DFT results

Within r²SCAN+SOC, the (001) surface of RhTi$_3$ (space group Cmcm, no. 63) (film thickness 17.5 Å) (remark: doubtful: it includes the strain energy of another functional's geometry) is found to have a surface formation energy of 2.2 J m⁻². Within DFT (LDA), the (100) surface of In3Ga2P5 (space group C2) (9.0 Å film) (remark: doubtful: it includes the strain energy of another functional's geometry) is found to have a surface formation energy of 1.2 J m⁻². The (001) surface of C$_3$Hf$_2$Zr$_2$ (space group P$\bar{1}$, no. 2) (film thickness 11.2 Å) was studied in MACE-MPA-0 (machine-learned potential), where its surface formation energy equals 1.8 J m⁻². Within PET-OMat-S (machine-learned potential), the (11$\bar{2}$0) surface of Co$_4$Ir$_3$Rh (space group R3m, no. 160) (film thickness 4.0 Å) is found to have a surface formation energy of 2.5 J m⁻².